{"compound": "trigonal Mo₂SSeTe₂", "space_group": "P3m1, trigonal", "system": "biaxially strained by -2% in the (0001) plane", "method": "rev-vdW-DF2", "energy relative to the unstrained cell [meV/atom]": 11.04, "mean in-plane stress, positive in tension [GPa]": -4.106}
{"compound": "monoclinic SnGeSi₂O₈", "space_group": "Pm, monoclinic", "system": "+2% biaxial strain parallel to (010), zero out-of-plane strain", "method": "rigid-ion Morse (force field)", "energy relative to the unstrained cell [meV/atom]": 14.01, "mean in-plane stress, positive in tension [GPa]": 11.19}
{"compound": "trigonal Zn₄TeSSe₂", "space_group": "P3m1, trigonal", "system": "biaxially strained by +1% in the (0001) plane", "method": "Stillinger-Weber (force field)", "energy relative to the unstrained cell [meV/atom]": 2.641, "mean in-plane stress, positive in tension [GPa]": 1.732}
{"compound": "Bi2S3", "space_group": "R-3m", "system": "+1.5% biaxial strain in the (0001) plane", "method": "PET-MAD-S 1.6+D3(BJ) (machine-learned potential)", "energy relative to the unstrained cell [meV/atom]": 3.414, "mean in-plane stress, positive in tension [GPa]": 1.379}
{"compound": "rhombohedral caesium hexafluorobismuthate (CsBiF₆)", "space_group": "R3̄, rhombohedral", "system": "+1% biaxial strain parallel to (0001), zero out-of-plane strain", "method": "PET-OMat-S (machine-learned potential)", "energy relative to the unstrained cell [meV/atom]": 0.288, "mean in-plane stress, positive in tension [GPa]": 0.199}
{"compound": "gallium monoselenide (GaSe)", "system": "two-dimensional crystal, biaxial in-plane strain ε = +2.25%", "method": "PBEsol", "energy relative to the unstrained cell [meV/atom]": 7.907, "mean in-plane stress, positive in tension [N/m]": 1.905}
{"compound": "molybdenum(IV) selenide (MoSe₂)", "system": "two-dimensional crystal, uniaxial ΔL/L0 = +1.2% along the in-plane direction orthogonal to a shortest lattice vector", "method": "SevenNet-0 (machine-learned potential)", "energy relative to the unstrained cell [meV/atom]": 0.900, "uniaxial stress, positive in tension [N/m]": 0.759}
{"compound": "WZ indium monophosphide", "system": "biaxially strained by -1% in the (0001) plane", "method": "PBE+D3(BJ)", "energy relative to the unstrained cell [meV/atom]": 2.221, "mean in-plane stress, positive in tension [GPa]": -1.389}
{"compound": "tetragonal ordered Hf₀.₅Zr₀.₅O₂", "space_group": "P4̄m2, tetragonal", "system": "biaxially strained by -0.75% in the (001) plane", "method": "PBEsol", "energy relative to the unstrained cell [meV/atom]": 2.486, "mean in-plane stress, positive in tension [GPa]": -4.522}
{"compound": "monoclinic In₂Al₂N₃As", "space_group": "Cm, monoclinic", "system": "uniaxial strain ε = +1.2% along [010]", "method": "PBEsol", "energy relative to the unstrained cell [meV/atom]": 0.846, "uniaxial stress, positive in tension [GPa]": 1.628}
{"compound": "cubic Cu₇Ni", "space_group": "Fm3̄m, cubic", "system": "biaxially strained by -0.8% in the (001) plane", "method": "PET-OMat-S (machine-learned potential)", "energy relative to the unstrained cell [meV/atom]": 0.714, "mean in-plane stress, positive in tension [GPa]": -1.242}
{"compound": "monoclinic Cs₃La₃Si₂I₄", "space_group": "Cc, monoclinic", "system": "biaxially strained by +0.5% in the (001) plane", "method": "PBE", "energy relative to the unstrained cell [meV/atom]": 0.208, "mean in-plane stress, positive in tension [GPa]": 0.143}
{"compound": "orthorhombic ordered Hf₀.₂₅Zr₀.₇₅O₂", "space_group": "Pmm2, orthorhombic", "system": "biaxially strained by +1% in the (001) plane", "method": "PET-MAD-S 1.6 (machine-learned potential)", "energy relative to the unstrained cell [meV/atom]": 4.003, "mean in-plane stress, positive in tension [GPa]": 5.587}
{"compound": "wurtzite CdSe", "space_group": "P63mc", "system": "+1.5% biaxial strain in the (0001) plane, other dimensions held", "method": "PBEsol", "energy relative to the unstrained cell [meV/atom]": 4.117, "mean in-plane stress, positive in tension [GPa]": 1.679}
{"compound": "tetragonal Ga₂AlP₃", "space_group": "I4̄m2, tetragonal", "system": "biaxially strained by -0.8% in the (001) plane", "method": "PET-MAD-S 1.6 (machine-learned potential)", "energy relative to the unstrained cell [meV/atom]": 1.040, "mean in-plane stress, positive in tension [GPa]": -1.034}
{"compound": "8H-ZnS", "space_group": "P63mc", "system": "-3% biaxial strain in the (0001) plane, other dimensions held", "method": "PET-OMAD-S (machine-learned potential)", "energy relative to the unstrained cell [meV/atom]": 21.09, "mean in-plane stress, positive in tension [GPa]": -6.240}
{"compound": "In7PAs6", "space_group": "R3", "system": "-1.5% biaxial strain in the (11-20) plane", "method": "PET-OMat-S (machine-learned potential)", "energy relative to the unstrained cell [meV/atom]": 4.004, "mean in-plane stress, positive in tension [GPa]": -1.492}
{"compound": "W₃S₅Te", "system": "two-dimensional crystal, biaxial in-plane strain ε = -0.75%", "method": "GFN1-xTB (tight binding)", "energy relative to the unstrained cell [meV/atom]": 1.321, "mean in-plane stress, positive in tension [N/m]": -0.957}
{"compound": "Pt", "space_group": "Fm-3m", "system": "-0.5% biaxial strain in the (001) plane", "method": "GFN1-xTB (tight binding)", "energy relative to the unstrained cell [meV/atom]": 0.027, "mean in-plane stress, positive in tension [GPa]": -0.081}
{"compound": "orthorhombic HfWO₅", "space_group": "Pmn2₁, orthorhombic", "system": "biaxially strained by -0.5% in the (010) plane", "method": "PBEsol", "energy relative to the unstrained cell [meV/atom]": 1.066, "mean in-plane stress, positive in tension [GPa]": -2.138}
{"compound": "rhombohedral B₂NP", "space_group": "R3m, rhombohedral", "system": "biaxially strained by +1.6% in the (112̄0) plane", "method": "LDA", "energy relative to the unstrained cell [meV/atom]": 7.804, "mean in-plane stress, positive in tension [GPa]": 8.836}
{"compound": "monoclinic HfSn₃S₈", "space_group": "C2/m, monoclinic", "system": "biaxially strained by +1% in the (100) plane", "method": "MACE-MPA-0+D3(BJ) (machine-learned potential)", "energy relative to the unstrained cell [meV/atom]": 2.310, "mean in-plane stress, positive in tension [GPa]": 1.645}
{"compound": "NaI", "space_group": "Fm-3m", "system": "+0.8% biaxial strain in the (110) plane", "method": "PET-OMat-S (machine-learned potential)", "energy relative to the unstrained cell [meV/atom]": 0.425, "mean in-plane stress, positive in tension [GPa]": 0.236}
{"compound": "NiAs-type PtSn", "system": "uniaxial strain ε = +2% along [11̄00]", "method": "MACE-MPA-0 (machine-learned potential)", "energy relative to the unstrained cell [meV/atom]": 1.961, "uniaxial stress, positive in tension [GPa]": 1.510}
{"compound": "CdTe", "space_group": "P6422", "system": "+1% uniaxial strain along [0001]", "method": "PBE", "energy relative to the unstrained cell [meV/atom]": 0.420, "uniaxial stress, positive in tension [GPa]": 0.407}
{"compound": "C54 titanium disilicide", "system": "biaxially strained by +1.5% in the (010) plane", "method": "SevenNet-l3i5 (machine-learned potential)", "energy relative to the unstrained cell [meV/atom]": 6.250, "mean in-plane stress, positive in tension [GPa]": 4.545}
{"compound": "Ge2Sb2Te5", "space_group": "Cm", "system": "+2.4% uniaxial strain along [001], other dimensions held", "method": "PET-OMat-S (machine-learned potential)", "energy relative to the unstrained cell [meV/atom]": 2.837, "uniaxial stress, positive in tension [GPa]": 1.101}
{"compound": "Pb2HfSnO6", "space_group": "Pmm2", "system": "+2.4% biaxial strain in the (001) plane", "method": "CHGNet 0.3.0 (machine-learned potential)", "energy relative to the unstrained cell [meV/atom]": 9.185, "mean in-plane stress, positive in tension [GPa]": 4.174}
{"compound": "cubic ordered Sn₀.₃₇₅Si₀.₁₂₅Ge₀.₅", "space_group": "P4̄3m, cubic", "system": "biaxially strained by +1.6% in the (001) plane", "method": "PET-MAD-S 1.6 (machine-learned potential)", "energy relative to the unstrained cell [meV/atom]": 3.426, "mean in-plane stress, positive in tension [GPa]": 1.271}
{"compound": "Pb3Ti2SnO9", "space_group": "Cm", "system": "-3% uniaxial strain along [001], other dimensions held", "method": "PBE", "energy relative to the unstrained cell [meV/atom]": 6.452, "uniaxial stress, positive in tension [GPa]": -4.567}
{"compound": "cubic Mg₄SnSiO₈", "space_group": "F4̄3m, cubic", "system": "biaxially strained by -1.5% in the (001) plane", "method": "MACE-MPA-0 (machine-learned potential)", "energy relative to the unstrained cell [meV/atom]": 3.811, "mean in-plane stress, positive in tension [GPa]": -3.858}
{"compound": "tetragonal aluminum orthotantalate (AlTaO₄)", "space_group": "I4̄m2, tetragonal", "system": "-3% biaxial strain parallel to (001), zero out-of-plane strain", "method": "PET-MAD-S 1.6 (machine-learned potential)", "energy relative to the unstrained cell [meV/atom]": 37.59, "mean in-plane stress, positive in tension [GPa]": -19.10}